1. ruthenium (Ru) (No. 194), Pt solute–vacancy exchange jump into a neighboring Ru site, 2.64 Å jump with fractional vector 0.33, 0.67, 0.5: RPBE + a wind-force scattering model (remark: the same calculation in r2SCAN missed its lab check; its sign is often wrong in transition metals) electromigration wind-force coefficient K, Z*_wind × ρ, with j parallel to the jump vector (negative = force in the direction of electron flow) 28 μΩ cm
2. Ge(100)-(2×1):H,OH (one of each per dimer, OH at the same end of every dimer in a row), band of the O-H stretch of OH bonded to Ge (3 modes per cell) at the reacting site before the step O-H* + MoO2Cl2 → O-MoO2Cl* + HCl, 1.3 nm² cell: PBEsol (remark: not checked against measurements) IR intensity per cell with the field normal to the surface 48 km/mol
3. formation of MoOI4 and N2 from MoI4 and N2O by gas-phase O-atom transfer: CCSD(T)//ωB97X-D3(BJ) (remark: the same calculation in ωB97M-V missed its lab check on transition metals' reaction enthalpies) ΔH_rxn at 298 K -277.9 kJ mol⁻¹
4. an O vacancy near the interface of Hf0.5Zr0.5O2/SiO2 on Si(001), 2.6 Å into the amorphous SiO2 from interface 3, the second interface of SiO2 with Hf0.5Zr0.5O2, at a site bonded to 1 Hf + 1 Si: HSE06 (remark: one site in one model; this method missed its lab check) thermodynamic transition level ε(+2/+1) relative to the Si valence band maximum 0.31 eV, distance of the (+2/+1) trap level below E_C of Si 0.81 eV, E(+2/+1) − E_V, with E_V of amorphous Hf0.5Zr0.5O2 3.60 eV, conduction band minimum of amorphous Hf0.5Zr0.5O2 minus the (+2/+1) charge transition level 1.71 eV, E(+2/+1) − E_V, with E_V of amorphous SiO2 4.13 eV, conduction band minimum of amorphous SiO2 minus the (+2/+1) charge transition level 3.34 eV
5. chlorine-passivated silicon (001) surface with 2×1 periodicity, reaction AsH3(g) + Cl* → AsH2* + HCl(g) (exchange with a surface group; the two bonds swap partners) at a surface Ge atom next to Ge, 2.36 nm² cell: HSE06-D3(BJ)//r2SCAN+rVV10 (remark: not checked against measurements) adsorption energy prior to reaction, negative for binding -0.19 eV, E(separated products) − E(separated reactants) -0.17 eV, reaction energy from separated reactants to adsorbed products, before desorption 0.01 eV
6. polar orthorhombic (Pca21) ZrO2 with Si on 6.25% of the cation sites and uncompensated vacancies on 3.12% of the O sites, stress-free, one quasi-random Zr30Si2O62 cell, single domain, axis 1 the long one and 3 along the polarization as counted from fluorite: LDA (remark: not checked against measurements) C11 354 GPa, C22 377 GPa, C33 377 GPa, C23 139 GPa, C13 127 GPa, C12 144 GPa
7. IGZO (InGaZnO4) (No. 10), N in an interstitial position (N(i)), Ga and Zn ordered in rows, charge +3, C1 symmetry, local vibrational mode: the 2nd highest of 3 found about its light atoms, mainly a stretch of O-N: r2SCAN (remark: further local modes may be missing) mode kinetic energy fraction on the defect N 0.65, fractional contribution to the kinetic energy of the mode from one oxygen atom located 1.28 Å from the defect nitrogen 0.33, fractional contribution to the kinetic energy of the mode from one oxygen atom located 1.25 Å from the defect nitrogen 0.02
8. hydroxylated alpha-Al2O3 (0001) carrying 15.3 × 10¹⁴ bridging OH/cm², band of the antisymmetric C-H stretch of CH3 bonded to N (the higher in wavenumber of 2 such; 2 modes per cell) at the reacting site after the step O-H* + SiMe2(NMe2)2 → O-SiMe2(NMe2)* + HNMe2, 1.4 nm² cell: PBEsol (remark: such values missed their lab check in r2SCAN+rVV10; the product may have lower forms) intensity-weighted band centre (harmonic) 3029 cm⁻¹
9. Si2CN4 (Aea2), interstitial B: DD-RSH-CAM (remark: a lower state may be missing; a further charge may be stable; the carriers may be the host's own; a charge may not be stable; this method missed its lab check) lowest stable charge state -3 e
10. bare Cu(111), C atom (in C3H7Cl2Si; bonded to 2 H and 2 C) of reacted Si(nPr)Cl3 (split into C3H7Cl2Si (on Cu) and Cl (on Cu)), coverage 1.14 per nm²: r2SCAN on r2SCAN+rVV10 geometries (remark: other products may be lower) ground-state Bader charge of C 0.03 e, Q_Bader of C (final state, incl. core-hole charge) -1.08 e, adsorbate's uptake of Bader electrons in response to core ionisation (overstates the charge transfer) 0.52
11. silicon-germanium bond oxidation reaction between HO2⁻(aq) and Si(OSiH3)3-GeH3 (cluster representation of SiGe with its native oxide on top), 3 further explicit waters, etchant at 1 mol/L, multistep oxidation: LC-ωPBE-D3(BJ)/SMD//B3LYP-D4 (remark: this method missed its lab check; no saddle was found, so a constrained structure stands in for it) free energy of the Si–O bond-forming transition state TS1 relative to the isolated reactants at 25 °C 38.2 kJ mol⁻¹
12. α-cristobalite SiO2(101) with 4.9 Q³ silanols/nm², C atom (in C4H10Al; bonded to 3 H and C; 2.7 Å above the adsorbate-free surface's top heavy atom) of the adsorbed product of the step O-H* + AlEt3 → O-AlEt2* + C2H6, coverage 0.61 per nm²: HSE06 ΔSCF on r2SCAN+rVV10 geometries (remark: not checked against measurements; the product may have lower forms) C 1s XPS chemical shift vs. C bonded to 3 H and one C in gaseous triethylaluminium -0.43 eV
13. bare (110) face of tungsten, H2 adsorbed on a full inhibitor layer of trimethoxy(propyl)silane (bound by Si(nPr)(OMe)3 → SiC5H13O2* + CH2O* + ½ H2; 2.0 per nm²), 1.48 nm² cell: RPBE//r2SCAN+rVV10 (remark: r2SCAN+rVV10 missed its lab check on layers' densities and losses; the reference surface relaxed to a lower form) molecular E_ads, negative for exothermic adsorption 0.04 eV
14. 4H-silicon carbide, F–P complex (F(C)–P(C)), 4H polytype, charge 0, on the C site with 4 Si at 1.89 Å, atom: P with 4 Si at 2.15 to 2.27 Å, part of the defect: r2SCAN ground-state Bader charge of P -1.96 e
15. defective α-AlF3(01-12) surface with one AlF3 added as an ad-unit, reaction Al(TMEDA)* + 3 F* → AlF3(TMEDA)(g) (TMEDA = tetramethylethylenediamine) at the added Al atom (originally bonded to 5 F), 1.92 nm² cell: HSE06-D3(BJ)//r2SCAN+rVV10 (remark: not checked against measurements) energy required for desorption of the etch product 3.71 eV
16. an O vacancy near the interface of SiO2 on Si(001) (model 3), 2.7 Å into the amorphous SiO2 from interface 1, at a site bonded to 2 Si: TASK (remark: one site in one model; one charge is only metastable; not converged with the cell's size; the same calculation in HSE06 missed its lab check) thermodynamic transition level ε(+2/+1) relative to the Si valence band maximum -0.16 eV, thermodynamic transition level ε(+2/0) relative to the Si valence band maximum -1.96 eV